CdHg4Se4Te (I-4m2) by DFT (r2SCAN) -> cell length a 4.435 Å, unit-cell parameter c 31.08 Å, crystallographic density Dx 7.381 g/cm^3, mean nearest-neighbour (NN) spacing 2.694 Å, mean nearest-neighbour (NN) distance of selenium for a coordination number of 4 2.682 Å
RhNi2Zn3 (P4/mmm), gold incorporated on the nickel sublattice (AuNi), 1 in 8 by DFT (r2SCAN) -> cell length a 2.959 Å, unit-cell parameter c 8.557 Å, mean dopant–neighbour distance over the 14 closest atoms 2.738 Å, change in average atomic volume 2.770 %
Au2Al (Pnma) by DFT (PBEsol) -> cell length a 6.780 Å, lattice constant b 3.239 Å, unit-cell parameter c 8.859 Å, crystallographic density Dx 14.37 g/cm^3, mean nearest-neighbour (NN) spacing 2.646 Å, separation of the closest pair of atoms 2.632 Å
B8 AlP, sulfur incorporated on the phosphorus sublattice (SP), 1 in 24 by DFT (r2SCAN) -> cell length a 3.588 Å, unit-cell parameter c 5.742 Å, mean dopant–neighbour distance over the 6 closest atoms 2.577 Å, change in average atomic volume 0.098 %
LaCu2GaGe (P4/nmm) by DFT (r2SCAN) -> cell length a 4.217 Å, unit-cell parameter c 10.18 Å
LaTaN2O (Pmc21), carbon incorporated on the nitrogen sublattice (CN) (4-fold site), 1 in 16 by DFT (r2SCAN) -> cell length a 8.194 Å, lattice constant b 5.707 Å, unit-cell parameter c 5.728 Å, mean dopant–neighbour distance over the 2 closest atoms 2.117 Å, change in average atomic volume 0.486 %
BaTlO6I (P312), fluorine incorporated on the oxygen sublattice (FO), 1 in 18 by hybrid DFT (HSE06) -> cell length a 5.591 Å, unit-cell parameter c 5.631 Å, change in average atomic volume 1.744 %
NbNi2 (Fd-3m), manganese incorporated on the nickel sublattice (MnNi), 1 in 16 by DFT (r2SCAN) -> cell length a 6.767 Å, mean dopant–neighbour distance over the 6 closest atoms 2.374 Å, change in average atomic volume 1.524 %
Ag2SnTiS4 (Pmn21), lithium incorporated on the tin sublattice (LiSn), 1 in 4 by DFT (r2SCAN) -> cell length a 8.519 Å, lattice constant b 6.791 Å, unit-cell parameter c 6.523 Å, mean dopant–neighbour distance over the 4 closest atoms 2.460 Å, change in average atomic volume -1.442 %
ZrTa2N (P4/nmm), carbon incorporated on the nitrogen sublattice (CN), 1 in 8 by DFT (r2SCAN) -> cell length a 3.326 Å, unit-cell parameter c 11.19 Å, mean dopant–neighbour distance over the 6 closest atoms 2.288 Å, change in average atomic volume 0.449 %
Sn3Ge2Si7 (P3m1), aluminum incorporated on the silicon sublattice (AlSi) (site 7 of 7), 1 in 21 by DFT (r2SCAN) -> cell length a 4.067 Å, unit-cell parameter c 20.18 Å, mean dopant–neighbour distance over the 4 closest atoms 2.540 Å, change in average atomic volume 0.477 %
Ti2AgAl5 (P4/mmm) by DFT (r2SCAN) -> cell length a 4.020 Å, unit-cell parameter c 7.805 Å